Simulation summary

compound, symmetry, system, method, magnetization M [μB per atom]
Au4Mo, C2/m, +2% isotropic strain within the (010) plane, rMS-RPBEl, 0.00